At the r²SCAN level, the (110) Sn3InSe4 surface [No. 123] (8.9 Å slab) shows a DOS within ~0.2 eV of E_F of 0.184 states/eV per atom. According to r2SCAN+rVV10, the (001) Ti5O2 surface [No. 15] (10.7 Å slab) has a DOS within ~0.2 eV of E_F of 0.739 states/eV per atom.